DFT (r2SCAN) run on TaNb4MoC3 in Cm finished: density of states within about 0.2 eV of the Fermi energy = 0.376 states/eV per atom
vdW-DF-cx run on Ir7In in Fm-3m (remark: doubtful) finished: density of states within about 0.2 eV of the Fermi energy = 0.769 states/eV per atom
WC run on NbAgGe2 in P4/nmm finished: density of states within about 0.2 eV of the Fermi energy = 0.354 states/eV per atom
SCAN+rVV10 run on PdAuAg2In6 in P2 (remark: doubtful: the k-mesh, or the interpolation on it, may be too coarse) finished: density of states within about 0.2 eV of the Fermi energy = 0.340 states/eV per atom
DFT (r2SCAN) run on Ta5Mn in Cmmm finished: density of states within about 0.2 eV of the Fermi energy = 0.973 states/eV per atom
hybrid DFT (HSE06) run on Ta5Cr4Ni in P4/mmm finished: density of states within about 0.2 eV of the Fermi energy = 0.572 states/eV per atom
optB88-vdW run on Sr2IrInO6 in C2/m, +1.5% isotropic strain within the (001) plane finished: density of states within about 0.2 eV of the Fermi energy = 0.502 states/eV per atom, spin polarization ratio near the Fermi energy = -78.18 %, maximum atom-resolved spin moment = 1.039 μ_B
DFT-PBEsol run on HfGaB4 in Immm finished: density of states within about 0.2 eV of the Fermi energy = 0.186 states/eV per atom
WC run on Pt2VTeSe5 in Cm finished: density of states within about 0.2 eV of the Fermi energy = 0.336 states/eV per atom, spin polarization ratio near the Fermi energy = 10.87 %, maximum atom-resolved spin moment = 1.069 μ_B
rVV10 run on SnWSe4 in C2/m finished: density of states within about 0.2 eV of the Fermi energy = 0.420 states/eV per atom
rev-vdW-DF2 run on ZnGeSe in P3m1, at the lattice parameters of HgGeSe finished: density of states within about 0.2 eV of the Fermi energy = 0.187 states/eV per atom, mean carrier speed at the Fermi energy = 4.548 10⁵ m/s
LAK run on rock-salt CdTe in Fm-3m, +1.5% biaxial strain in the (111) plane, other dimensions held finished: density of states within about 0.2 eV of the Fermi energy = 0.449 states/eV per atom, mean carrier speed at the Fermi energy = 4.306 10⁵ m/s, strain energy per atom = 4.083 meV per atom, average in-plane stress (σ_xx + σ_yy)/2 (tensile > 0) = 1.469 GPa
SCAN run on Hg2Cd2S3Te in P4mm finished: density of states within about 0.2 eV of the Fermi energy = 0.157 states/eV per atom
PBEsol+D3 run on Ge3S4Te2 in P3m1, +1% isotropic strain within the (0001) plane finished: density of states within about 0.2 eV of the Fermi energy = 0.526 states/eV per atom
DFT (r2SCAN) run on MnCo3Fe2Ni2 in P-4m2 (remark: not the ground state) finished: density of states within about 0.2 eV of the Fermi energy = 0.706 states/eV per atom, spin polarization ratio near the Fermi energy = -58.64 %, maximum atom-resolved spin moment = 3.606 μ_B
hybrid DFT (HSE06) run on Sc4InSnC2 in P-6m2 finished: density of states within about 0.2 eV of the Fermi energy = 0.201 states/eV per atom, G_VRH = 69.86 GPa, aggregate Young's modulus Y (VRH) = 169.1 GPa, single-crystal elastic constant C11 = 202.4 GPa, single-crystal elastic constant C12 = 63.87 GPa, single-crystal elastic constant C13 = 31.26 GPa